DFT results

PBE predicts that a (110)-oriented rock salt magnesium oxide surface (8.9 Å film) has an EA of 2.25 eV. Experiment gives MgO (Fm-3m) an electron affinity of 1 eV.

revPBE predicts that ordered Hf0.2Ti0.2Zr0.6N (Imm2, #44) has a formation energy of -1.80 eV per atom.

LDA gives a neutral silicon-site vacancy (site 3 of 5) in SnSi5C6 (P3m1, #156) (48-atom cell) a calculated ε(lowest unoccupied) − ε(highest occupied) of 0.000 eV.

HSE06@PBE gives a (010)-oriented orthorhombic magnesium silicon nitride surface (Pna21, #33) (12.9 Å film) an ionization potential of 6.42 eV.

vdW-DF2 gives an antimony atom occupying a tellurium lattice site (site 2 of 3) in ordered MoS0.5Te1.5 (P3m1, #156) (1 in 12) a calculated ε(lowest unoccupied) − ε(highest occupied) of 0.000 eV.

PBEsol predicts that a (001)-oriented film of tantalum carbide (about 13 Å thick, with Nb for the outermost Ta) has a work function φ of 3.70 eV.

PBEsol predicts that a nickel atom occupying an iridium lattice site in IrRuSi2 (P4/mmm, #123) (1 in 8) has a D(E) averaged from about 0.4 eV below to about 0.4 eV above E_F of 0.573 states/eV per atom.

PBEsol predicts that the (100) surface of MgZn3S4 (Pmn21) (5.7 Å film) has a specific surface energy of 0.53 J m⁻².

PBEsol gives Nb2TaZrN4 (P3m1, #156) (remark: without LO-TO splitting) a highest phonon wavenumber at q = 0 (without LO–TO splitting) of 667 cm^-1.

LDA predicts that ordered Mg0.2Zn0.8Se (Cm, #8) has a harmonic mean of the directional hole effective masses of 0.256 mₑ.

PBEsol gives a (100)-oriented Bi3Sr2Rb5 surface (I4/mmm, #139) (5.9 Å film) a ⟨d_NN⟩ of 3.532 Å, a distance between the top and bottom atomic planes of the slab of 9.015 Å and a minimum nearest-neighbour distance of 3.309 Å.

PBE predicts that neutral sulfur on the selenium site in ordered W0.5Mo0.5S1.5Se0.5 (P3m1, #156) (24-atom cell, from the pure elements) (remark: doubtful: it includes the strain energy of another functional's geometry) has a defect formation enthalpy ΔH_f of -0.43 eV.

PBE gives neutral cadmium on the zinc site in ordered Cd0.75Zn0.25Te (P3m1, #156) (32-atom cell) an average outward displacement of the defect's nearest neighbors of 0.124 Å and a maximum host-atom displacement Δr_max of 0.140 Å.

PBEsol gives the (10-10) surface of Mo3CP2 (R32) (7.8 Å film) a work function φ of 4.43 eV.

PBE gives a (010)-oriented ordered Ba3Si0.5Ge0.5I2 surface (Fdd2, #43) (3.6 Å film) a ⟨d_NN⟩ of 3.266 Å, a distance between the top and bottom atomic planes of the slab of 1.053 Å and a minimum nearest-neighbour distance of 3.043 Å.

rev-vdW-DF2 gives Sb substituting for Bi in Laves phase CsBi2 (Fd-3m) (1 in 16) (remark: doubtful) a D(E) averaged from about 0.4 eV below to about 0.4 eV above E_F of 0.357 states/eV per atom.